cesium beryllium arsenide (Cs4BeAs2) (space group R-3m, rhombohedral) | DFT-LDA | formation energy from the elements: -0.45 eV atom⁻¹
TaPtCuAl (space group F-43m) | r2SCAN meta-GGA | crystallographic density D_x: 12.93 g/cm^3 | mean nearest-neighbour distance: 2.690 angstrom | a: 6.211 angstrom | mean bond length between the Ta site and its 8 nearest neighbours: 2.690 angstrom
Mg-Zr-Al compound Mg3Zr4Al (space group P4/mmm, tetragonal) | MACE-MPA-0 (machine-learned potential) (remark: without LO-TO splitting) | top zone-centre optical mode: 288 cm^-1
HgZnSe2 (space group Cm) | r2SCAN+SOC | formation energy from the elements: -0.55 eV atom⁻¹
Zr-Ti-Ta-Mo compound ZrTiTa4Mo6 (space group C2/m, monoclinic), at 5 GPa | r2SCAN meta-GGA | a: 9.034 angstrom | unit cell dimension b: 6.389 angstrom | c-axis length: 7.180 angstrom | crystallographic density D_x: 12.15 g/cm^3 | mean nearest-neighbour distance: 2.755 angstrom | shortest Ta nearest-neighbour distance: 2.749 angstrom
Mg4Te3O (space group P-43m) | r2SCAN+rVV10 | average volume per atom: 26.0 Å^3/atom
Ga2AlBAs4 (space group P-42m, tetragonal) | DFT-LDA | lowest zone-centre optic mode frequency (negative when imaginary): 78.54 cm^-1
AlB2-type CaSi2 (space group P6/mmm), at 10 GPa | r2SCAN meta-GGA | near-Fermi-level density of states (DOS, window half-width ≈ 0.2 eV): 0.442 states/eV per atom | Fermi-surface average of v_F: 6.481 10⁵ m/s
Mg3Zr2 (space group R-3m), +1% biaxial strain in the (0001) plane | DFT (PBEsol) (remark: without LO-TO splitting) | top zone-centre optical mode: 246 cm^-1
cesium lithium thallium chloride (Cs2LiTlCl6) (space group Fm-3m, cubic) | HSE06 hybrid DFT | computed band-gap energy: 2.97 eV
barium strontium zinc sulfide (Ba3SrZn2S6) (space group Cm, monoclinic) | PET-OMat-S (machine-learned potential) | average volume per atom: 27.6 Å^3/atom
CuSnSb (space group F-43m) | HSE06 hybrid DFT | average volume per atom: 23.3 Å^3/atom